Calculated properties

With GGA-PBE, we obtain for Al4SbP3 (space group P-43m) a formation energy referenced to the F-43m phases of AlP and AlSb of 62.41 meV atom⁻¹.

With GGA-PBE, we obtain for Al4Sb3P (space group P-43m) (remark: doubtful: it includes the strain energy of another functional's geometry) a formation energy referenced to the F-43m phases of AlP and AlSb of 50.19 meV atom⁻¹.